First-principles data

Task: estimate the HSE06-D3(BJ)//r2SCAN+rVV10 result for the reaction Hf(OtBu)4 → Hf(OtBu)3* + OtBu* (Hf(OtBu)4 = tetrakis(tert-butoxo)hafnium) on amorphous HfO2 with 6.7 OH per nm² (2.39 nm² cell) (remark: not checked against measurements; one patch of a glass that a learned potential made).
Answer: reaction energy to the adsorbed products relative to the separated reactants (annealed surface) -2.08 eV

Task: estimate the GGA-PBEsol result for Zn on the C site in 3C-silicon carbide (F-43m, no. 216) (charge +4, Zn relaxed off the site, like an interstitial beside a vacancy) (remark: from a small supercell, whose images affect the defect strongly).
Answer: interatomic distance from Zn to each of its 3 nearest C among the neighbours of Zn and of its original site 2.14 Å, Zn–C bond-stretching force constant k (3 closest C among the neighbours of Zn and of its original site) 3.8 eV/Å², interatomic distance from Zn to each of its 3 nearest Si among the neighbours of Zn and of its original site 2.27 Å, Zn–Si bond-stretching force constant k (3 closest Si among the neighbours of Zn and of its original site) 8.2 eV/Å², Zn–Si distance (4th nearest Si among the neighbors of Zn and of its original site) 3.39 Å and longitudinal spring constant between zinc and its 4th nearest silicon atom among the neighbors of its relaxed and initial positions -0.1 eV/Å²